First-principles data

Formula	System	Theory	Remark	Result
low-density a-InGaZnO$_4$ model with ρ = 5.24 g·cm⁻³	O atom (neighbours Zn at 1.88 Å (which has 4 O), Zn at 2.01 Å (4 O), Zn at 2.09 Å (4 O), In at 2.20 Å (5 O)), defect-free quenched configuration #3, spectral broadening 1 eV, measured ZnO peak used as the energy calibration standard	r2SCAN with half a core hole	not checked against measurements; a learned potential made the glass	peak absorption cross section at the oxygen K edge (1st peak out of 2) 1.25 Mb; O K-edge XAS peak cross-section (peak 2 of 2) 0.69 Mb
amorphous In-Zn-O with In:Zn = 1:3	O atom (neighbours Zn at 1.91 Å (which has 4 O), Zn at 1.93 Å (4 O), Zn at 2.00 Å (4 O), In at 2.11 Å (6 O)), defect-free quenched configuration #3, spectral broadening 1 eV, measured ZnO peak used as the energy calibration standard	r2SCAN with half a core hole	not checked against measurements; a learned potential made the glass	peak absorption cross section at the oxygen K edge (1st peak out of 2) 0.73 Mb; O K-edge XAS peak cross-section (peak 2 of 2) 1.41 Mb
amorphous In-Ga-Zn oxide (In:Ga:Zn = 2:1:1)	O atom (neighbours Ga at 1.82 Å (which has 4 O), Zn at 1.91 Å (4 O), In at 2.18 Å (6 O)), defect-free, quenched sample 3, 1 eV broadening, energy scale calibrated to ZnO's measured peak	LAK with a full core hole on r2SCAN geometries	not checked against measurements; a learned potential made the glass	peak absorption cross section at the oxygen K edge (1st peak out of 3) 0.85 Mb; O K-edge XAS peak cross-section (peak 2 of 3) 0.88 Mb; σ$_{abs}$ at the 3rd of 3 O K-edge peaks 0.40 Mb
amorphous form of In$_2$O$_3$	O atom (neighbours In at 2.08 Å (which has 5 O), In at 2.14 Å (6 O), In at 2.18 Å (6 O), In at 2.41 Å (6 O)), defect-free quenched configuration #1, spectral broadening 1 eV, measured ZnO peak used as the energy calibration standard	r2SCAN with half a core hole	not checked against measurements; a learned potential made the glass	peak absorption cross section at the oxygen K edge (1st peak out of 2) 1.43 Mb; O K-edge XAS peak cross-section (peak 2 of 2) 0.96 Mb
amorphous In-Ga-Zn oxide (In:Ga:Zn = 1:1:2)	O atom (neighbours Zn at 1.88 Å (which has 3 O), Zn at 2.09 Å (4 O), In at 2.13 Å (5 O), In at 2.26 Å (6 O); 2.23 Å from the defect) at an O vacancy (charge +2; the missing O was bonded to 1 Ga and 2 Zn; nearest metals Zn at 1.9 Å, Zn at 2.1 Å, Ga at 2.6 Å, Ga at 3.1 Å and Zn at 3.2 Å), 1 eV broadening, energy scale calibrated to ZnO's measured peak	LAK with a full core hole on r2SCAN geometries	not checked against measurements; a learned potential made the glass	peak absorption cross section at the oxygen K edge (1st peak out of 3) 0.99 Mb; O K-edge XAS peak cross-section (peak 2 of 3) 0.52 Mb; σ$_{abs}$ at the 3rd of 3 O K-edge peaks 0.79 Mb
a-In–Ga–Zn–O with cation ratio In:Ga:Zn = 4:2:3	O atom (of a hydroxyl; neighbours In at 2.08 Å (which has 6 O), In at 2.20 Å (5 O); H at 0.971 Å; 0.97 Å from the defect) at interstitial H (charge +1; as a hydroxyl; nearest metals Ga at 2.4 Å, Zn at 2.5 Å, In at 2.5 Å, Zn at 2.7 Å and In at 2.7 Å), broadened by 1 eV, energy scale aligned to the experimental peak of ZnO	r2SCAN with a full core hole	not checked against measurements; a learned potential made the glass	peak absorption cross section at the oxygen K edge (1st peak out of 2) 1.18 Mb; O K-edge XAS peak cross-section (peak 2 of 2) 0.94 Mb
a-In–Ga–Zn–O with cation ratio In:Ga:Zn = 2:1:2	O atom (neighbours Zn at 1.95 Å (which has 4 O), Zn at 1.96 Å (4 O), In at 2.16 Å (6 O), In at 2.51 Å (5 O)), defect-free quenched configuration #3, spectral broadening 1 eV, measured ZnO peak used as the energy calibration standard	r2SCAN with a full core hole	not checked against measurements; a learned potential made the glass	peak absorption cross section at the oxygen K edge (1st peak out of 4) 0.92 Mb; O K-edge XAS peak cross-section (peak 2 of 4) 0.76 Mb; σ$_{abs}$ at the 3rd of 4 O K-edge peaks 0.61 Mb; photoabsorption cross-section σ at O K-edge peak 4 of 4 0.44 Mb
amorphous In-Ga oxide (In:Ga = 1:1)	O atom (neighbours Ga at 1.81 Å (which has 4 O), Ga at 1.83 Å (4 O), In at 2.19 Å (6 O); 1.63 Å from the defect) at an O vacancy (charge +2; the missing O was bonded to 1 In and 3 Ga; nearest metals In at 2.0 Å, Ga at 2.3 Å, Ga at 2.5 Å, Ga at 2.6 Å and Ga at 2.9 Å), 1 eV broadening, energy scale calibrated to ZnO's measured peak	LAK with a full core hole on r2SCAN geometries	not checked against measurements; a learned potential made the glass	peak absorption cross section at the oxygen K edge (1st peak out of 6) 0.95 Mb; O K-edge XAS peak cross-section (peak 2 of 6) 0.87 Mb; σ$_{abs}$ at the 3rd of 6 O K-edge peaks 0.79 Mb; photoabsorption cross-section σ at O K-edge peak 4 of 6 0.53 Mb; photoabsorption cross-section σ at O K-edge peak 5 of 6 0.51 Mb; photoabsorption cross-section σ at O K-edge peak 6 of 6 0.53 Mb
a-In–Ga–Zn–O with cation ratio In:Ga:Zn = 1:3:2	O atom (neighbours Ga at 1.85 Å (which has 4 O), Ga at 1.88 Å (4 O), In at 2.12 Å (5 O); 2.57 Å from the defect) at an O vacancy (charge 0; the missing O was bonded to 1 In, 1 Ga and 1 Zn; nearest metals Zn at 1.5 Å, Ga at 1.6 Å, In at 2.5 Å, Ga at 3.1 Å and Ga at 3.1 Å), broadened by 1 eV, energy scale aligned to the experimental peak of ZnO	r2SCAN with a full core hole	not checked against measurements; a learned potential made the glass	peak absorption cross section at the oxygen K edge (1st peak out of 5) 0.79 Mb; O K-edge XAS peak cross-section (peak 2 of 5) 0.80 Mb; σ$_{abs}$ at the 3rd of 5 O K-edge peaks 0.94 Mb; photoabsorption cross-section σ at O K-edge peak 4 of 5 0.45 Mb; photoabsorption cross-section σ at O K-edge peak 5 of 5 0.40 Mb
a-In–Ga–Zn–O with cation ratio In:Ga:Zn = 5:1:3	O atom (neighbours Zn at 1.95 Å (which has 4 O), Ga at 2.06 Å (5 O), In at 2.10 Å (5 O), In at 2.34 Å (6 O)), defect-free quenched configuration #4, spectral broadening 1 eV, measured ZnO peak used as the energy calibration standard	r2SCAN with half a core hole	not checked against measurements; a learned potential made the glass	peak absorption cross section at the oxygen K edge (1st peak out of 3) 1.22 Mb; O K-edge XAS peak cross-section (peak 2 of 3) 0.99 Mb; σ$_{abs}$ at the 3rd of 3 O K-edge peaks 0.53 Mb
amorphous In-Ga-Zn oxide (In:Ga:Zn = 3:1:1)	O atom (neighbours Ga at 1.91 Å (which has 5 O), Zn at 1.98 Å (4 O), Zn at 2.06 Å (5 O), In at 2.08 Å (6 O); 3.38 Å from the defect) at an O vacancy (charge 0; the missing O was bonded to 2 In and 1 Zn; nearest metals In at 1.7 Å, Zn at 1.8 Å, In at 1.9 Å, In at 3.3 Å and Zn at 3.3 Å), 1 eV broadening, energy scale calibrated to ZnO's measured peak	r2SCAN with a full core hole	not checked against measurements; a learned potential made the glass; it may ionize in a larger cell; includes a lasting rearrangement of the glass	peak absorption cross section at the oxygen K edge (1st peak out of 2) 1.18 Mb; O K-edge XAS peak cross-section (peak 2 of 2) 0.98 Mb
a-In–Ga–Zn–O with cation ratio In:Ga:Zn = 1:2:1	O atom (neighbours Ga at 1.85 Å (which has 4 O), Ga at 1.97 Å (5 O), In at 2.10 Å (5 O)), defect-free quenched configuration #2, spectral broadening 1 eV, measured ZnO peak used as the energy calibration standard	LAK with a full core hole on r2SCAN geometries	not checked against measurements; a learned potential made the glass	peak absorption cross section at the oxygen K edge (1st peak out of 2) 0.86 Mb; O K-edge XAS peak cross-section (peak 2 of 2) 1.06 Mb
a-In–Ga–Zn–O with cation ratio In:Ga:Zn = 1:1:4	O atom (of a hydroxyl; neighbours Zn at 2.16 Å (which has 5 O), In at 2.20 Å (6 O), In at 2.26 Å (6 O); H at 0.977 Å; 0.98 Å from the defect) at interstitial H (charge +1; as a hydroxyl; nearest metals Zn at 2.5 Å, Zn at 2.5 Å, In at 2.6 Å, Zn at 2.7 Å and In at 2.7 Å), broadened by 1 eV, energy scale aligned to the experimental peak of ZnO	r2SCAN with half a core hole	not checked against measurements; a learned potential made the glass; includes a lasting rearrangement of the glass	peak absorption cross section at the oxygen K edge (1st peak out of 4) 0.94 Mb; O K-edge XAS peak cross-section (peak 2 of 4) 0.92 Mb; σ$_{abs}$ at the 3rd of 4 O K-edge peaks 1.04 Mb; photoabsorption cross-section σ at O K-edge peak 4 of 4 1.01 Mb
a-In–Ga–Zn–O with cation ratio In:Ga:Zn = 2:2:1	O atom (of a hydroxyl; neighbours Ga at 1.91 Å (which has 5 O), Zn at 2.08 Å (5 O); H at 0.971 Å; 0.97 Å from the defect) at interstitial H (charge +1; as a hydroxyl; nearest metals Ga at 2.4 Å, Zn at 2.5 Å, Ga at 2.5 Å, Ga at 2.8 Å and In at 2.9 Å), broadened by 1 eV, energy scale aligned to the experimental peak of ZnO	r2SCAN with half a core hole	not checked against measurements; a learned potential made the glass; includes a lasting rearrangement of the glass	peak absorption cross section at the oxygen K edge (1st peak out of 4) 1.14 Mb; O K-edge XAS peak cross-section (peak 2 of 4) 0.83 Mb; σ$_{abs}$ at the 3rd of 4 O K-edge peaks 0.90 Mb; photoabsorption cross-section σ at O K-edge peak 4 of 4 0.63 Mb
amorphous Ga2O3	O atom (neighbours Ga at 1.82 Å (which has 5 O), Ga at 1.91 Å (5 O), Ga at 2.20 Å (6 O)), defect-free, quenched sample 4, rearranged to a lower form, 1 eV broadening, energy scale calibrated to ZnO's measured peak	LAK with a full core hole on r2SCAN geometries	not checked against measurements; a learned potential made the glass	peak absorption cross section at the oxygen K edge (1st peak out of 2) 1.31 Mb; O K-edge XAS peak cross-section (peak 2 of 2) 0.56 Mb
a-In–Ga–Zn–O with cation ratio In:Ga:Zn = 4:1:1	O atom (neighbours Ga at 1.86 Å (which has 4 O), In at 2.05 Å (5 O), In at 2.10 Å (5 O)), defect-free quenched configuration #3, spectral broadening 1 eV, measured ZnO peak used as the energy calibration standard	r2SCAN with half a core hole	not checked against measurements; a learned potential made the glass	peak absorption cross section at the oxygen K edge (1st peak out of 3) 1.04 Mb; O K-edge XAS peak cross-section (peak 2 of 3) 0.81 Mb; σ$_{abs}$ at the 3rd of 3 O K-edge peaks 0.73 Mb
amorphous In-Ga-Zn oxide (In:Ga:Zn = 3:1:2)	O atom (neighbours In at 2.13 Å (which has 6 O), In at 2.15 Å (6 O), In at 2.18 Å (5 O)), defect-free, quenched sample 2, 1 eV broadening, energy scale calibrated to ZnO's measured peak	r2SCAN with a full core hole	not checked against measurements; a learned potential made the glass	peak absorption cross section at the oxygen K edge (1st peak out of 3) 0.85 Mb; O K-edge XAS peak cross-section (peak 2 of 3) 0.71 Mb; σ$_{abs}$ at the 3rd of 3 O K-edge peaks 0.78 Mb
a-In–Ga–Zn–O with cation ratio In:Ga:Zn = 10:1:1	O atom (neighbours In at 2.14 Å (which has 6 O), In at 2.17 Å (6 O), In at 2.20 Å (6 O)), defect-free quenched configuration #1, spectral broadening 1 eV, measured ZnO peak used as the energy calibration standard	LAK with a full core hole on r2SCAN geometries	not checked against measurements; a learned potential made the glass	peak absorption cross section at the oxygen K edge (1st peak out of 3) 1.24 Mb; O K-edge XAS peak cross-section (peak 2 of 3) 0.77 Mb; σ$_{abs}$ at the 3rd of 3 O K-edge peaks 0.38 Mb
a-In–Ga–Zn–O with cation ratio In:Ga:Zn = 1:3:6	O atom (neighbours Zn at 1.97 Å (which has 4 O), Zn at 2.01 Å (5 O), Zn at 2.05 Å (5 O), In at 2.10 Å (6 O)), defect-free quenched configuration #1, spectral broadening 1 eV, measured ZnO peak used as the energy calibration standard	LAK with a full core hole on r2SCAN geometries	not checked against measurements; a learned potential made the glass	peak absorption cross section at the oxygen K edge (1st peak out of 3) 0.98 Mb; O K-edge XAS peak cross-section (peak 2 of 3) 0.71 Mb; σ$_{abs}$ at the 3rd of 3 O K-edge peaks 0.43 Mb
a-In–Ga–Zn–O with cation ratio In:Ga:Zn = 5:1:6	O atom (neighbours Zn at 1.93 Å (which has 4 O), Zn at 1.94 Å (5 O), Zn at 1.94 Å (4 O), Zn at 2.10 Å (5 O)), defect-free quenched configuration #1, spectral broadening 1 eV, measured ZnO peak used as the energy calibration standard	r2SCAN with a full core hole	not checked against measurements; a learned potential made the glass	peak absorption cross section at the oxygen K edge (1st peak out of 2) 1.25 Mb; O K-edge XAS peak cross-section (peak 2 of 2) 1.11 Mb